First-principles data

HSE06 run on Ga2InScN4 [R-3m, No. 166], +2.4% (0001) biaxial strain, out-of-plane dimension fixed (remark: doubtful: the step to a band edge, which was taken from another method's bands, may not hold here) finished: calculated VBM–CBM gap = 2.4 eV
r2SCAN run on Ga2AlAg3O6 [C2/m, No. 12], at the lattice parameters of Na3AlGa2O6 finished: static relative permittivity = 15